{"formula": "M-phase (P21/c) Hf₀.₅Zr₀.₅O₂ (010) film with 6 layers of metal ions and vacuum on both sides", "case": "cations ordered in alternating Hf and Zr planes, 2 HCl per surface, in-plane cell area 27 Å²", "xc": "r2SCAN+rVV10", "remark": "not checked against measurements", "surface stress along the 5.11 Å cell edge (tensile positive) [N/m]": -3.23, "tension-positive surface stress at right angles to the cell's 5.11 Å side [N/m]": -2.52, "absolute in-plane shear surface stress parallel to the 5.11 Å cell edge [N/m]": 0.53}